1. (10-14) NiCl2, ligand transfer Cl* + Zn(CH3)2 → CH3* + ZnCl(CH3), which hands CH3 to a top Ni atom (originally bonded to 5 Cl), 1.44 nm² surface cell: HSE06-D3(BJ)//r2SCAN+rVV10 (remark: r2SCAN+rVV10 missed its lab check on barriers; a lower path may exist; its electronic state is in doubt; no saddle was found; the product has a lower form) E_a from the adsorbed state 2.04 eV, E_a,overall (largest rise from any state to a later one, incl. desorption) 2.04 eV
2. antipolar ZrO2 (Pbca, No. 61) with 3.12% N occupancy of the anion positions and 1.56% of the O positions unoccupied to compensate, lattice-matched to the (111) plane of the polar phase at +2% biaxial strain, in its own lowest-energy orientation, Zr32O61N2 supercell: r2SCAN+rVV10 Q_Bader(Zr), mean 2.67 e, Q_Bader(O), mean -1.35 e, Q_Bader(N), mean -1.68 e
3. the reaction SiH2I2* → SiHI2* + H* on Si-terminated NbSi2(10-12) precovered with 7.8 CH3 per nm², 1.53 nm² cell: r2SCAN+rVV10//rev-vdW-DF2 (remark: the same calculation in rev-vdW-DF2 missed its lab check on clean surfaces' barriers; the surface itself rearranges; the layer rearranges into a higher form than its reference, and a lower one may exist; an adsorbate has partly split; may include a further rebuilding of the surface) E_a,rev (from separately adsorbed products) 1.72 eV
4. cubic Al4Sb3As (P-43m, cubic), substitutional I impurity at the As site, chemically ordered alloy: r2SCAN+rVV10 with HSE06 band edges (remark: a further charge may be stable) upper limit of the stable charge-state range 2 e, lowest thermodynamically stable charge state 0.00 e
5. diamond cubic silicon, Co in an interstitial position, charge 0, spin 1/2, about D3d symmetry, nucleus: Si with 4 Si at 2.33 to 2.36 Å, 4.49 Å from the atom with the most spin, mean of 6 alike: DD-PBE0 on HSE06 geometries (remark: not HSE06's ground state; the isotropic part lacks core polarization) Si-29 contact hyperfine constant -1.18 MHz, ²⁹Si anisotropic hyperfine parameter b (with A∥ = a + 2b) -0.35 MHz
6. amorphous In-Ga-Zn-O (In:Ga:Zn = 2:1:3), O atom (bonded to 2 In and 1 Ga; 3.54 Å from the defect) at an O vacancy (charge 0; the missing O was bonded to 3 In and 1 Zn; nearest metals In at 1.7 Å, Zn at 1.9 Å, In at 2.5 Å, In at 2.6 Å and In at 3.2 Å): DFT-r2SCAN (remark: such values missed their lab check; a learned potential made the glass; includes a lasting rearrangement of the glass) electric quadrupole coupling constant C_Q of the O-17 nucleus 5.06 MHz, EFG asymmetry parameter η 0.63
7. Al(CH3)2Cp adsorbed on Al/Ru-terminated RuAl(110): detailed balance with unit sticking on optB88-vdW//rev-vdW-DF2 (remark: the same calculation in rev-vdW-DF2 missed its lab check on binding energies; an adsorbate's ring lies on the surface, and has nearly left its metal; some starts fell apart, so it may be short-lived) log10 of the desorption rate constant in s⁻¹ at 200 °C -9.7, log10 of the desorption rate constant in s⁻¹ at 300 °C -4.4, log10 of the desorption rate constant in s⁻¹ at 400 °C -0.7
8. the reaction cyclo[CCCHCH(O)CHCH]* → cyclo[CCCHCCH(O)CH]* + H* on Ir(100): rev-vdW-DF2 breaking C-H bond distance at the TS 1.69 Å, magnitude of the TS imaginary frequency with the slab atoms held fixed 895 cm⁻¹, net atomic Bader charges summed over the adsorbate in the transition state -0.94 e, ZPE correction to the forward barrier -0.20 eV
9. cubic Mg3CdTe4 (P-43m, cubic), substitutional Sb impurity at the Cd site, atomically ordered alloy, each species in equilibrium with its pure elemental phase: rev-vdW-DF2 with HSE06 band edges (remark: not checked against measurements) formation energy for E_F in the middle of the band gap 1.85 eV, lowest-formation-energy charge state at midgap 1 e
10. monoclinic InGaZnO4 (IGZO) (P2/m, monoclinic), substitutional N impurity at the O site next to a Zn antisite on the Ga site, cations ordered, O site, first shell of 2 Ga + 2 Zn with mean distance 1.99 Å, m_tot = 2 μB at q = 0 and 1 μB at q = -1, metastable (not lowest-energy) state at q = -1: DD-r2SCAN (remark: one charge is never the lowest (negative U); the pair isn't bound at some charges; such values missed their lab check) emission FWHM at 0 K for electron capture in charge state 0 0.49 eV, FWHM at 0 K of the luminescence from hole capture by a centre of charge -1 0.43 eV
11. interstitial O near the a-Al2O3/a-InGaZn4O7 interface, on the a-Al2O3 side, 0.1 Å from interface 1, bonds: 2 O at charge +2, 2 Al and 3 Zn at charge -2: DFT-HSE06 (remark: one site in one model; the glass itself may hold the carrier; not converged with the cell's size; this method missed its lab check; includes rebonding) configuration coordinate displacement ΔQ for the +2/0 transition 23.3 amu^½ Å
12. amorphous In-Ga-Zn-O (In:Ga:Zn = 1:4:1), O atom (bonded to 3 Ga; 3.12 Å from the defect) at an O vacancy (charge +2; the missing O was bonded to 1 In, 1 Ga and 1 Zn; nearest metals Zn at 2.2 Å, In at 2.4 Å, Ga at 2.7 Å, Ga at 3.2 Å and Ga at 3.8 Å): HSE06 on r2SCAN geometries (remark: such values missed their lab check; a learned potential made the glass) electric quadrupole coupling constant C_Q of the O-17 nucleus 5.50 MHz
13. bilayer of GaSe-type GaInSe2 (Se-Ga-In-Se from the bottom) on ZrSe2 in AbC BaaB stacking, registry given bottom first, anions in caps, strained to a shared lattice constant a: rev-vdW-DF2 (remark: not checked against measurements) E_v vs. top-surface vacuum level -6.094 eV, E_C − E_vac,top -5.598 eV
14. cubic scandium oxide (Ia-3, cubic), interstitial Ti diffusion, path: the lowest for long-range travel, charge +2: DFT-r2SCAN (remark: the supercell may bias an open shell's anisotropy; not checked against measurements) lowest principal value of the migration dipole tensor, P_saddle − ⟨P_ground⟩ with the ground state averaged over its orientations (positive when it dilates the lattice) -10.8 eV, middle eigenvalue of ΔP = P_saddle − ⟨P_ground state⟩, with ⟨ ⟩ the average over orientations (positive for lattice expansion) 2.2 eV, largest principal value of the saddle-point elastic dipole tensor relative to the orientationally averaged ground-state dipole tensor (positive for lattice expansion) 16.8 eV
15. WSi2 (I4/mmm), interstitial N, most stable site, N next to 2 Si and 2 W, N taken from NH3 with release of H2: DFT-r2SCAN (remark: not checked against measurements) solution energy without ZPE correction 4.21 eV, E_sol (with ZPE) 3.81 eV
16. AlN, layered hexagonal, buckling suppressed by constraint, cation-site dopants Mg (8.33%) and Si (8.33%), epitaxially strained to the (0001) plane of the wurtzite phase at -2% biaxial strain, single Al40Mg4Si4N48 SQS: DFT (LDA) (remark: not checked against measurements) lattice parameter a 3.032 Å, unit-cell edge c 4.487 Å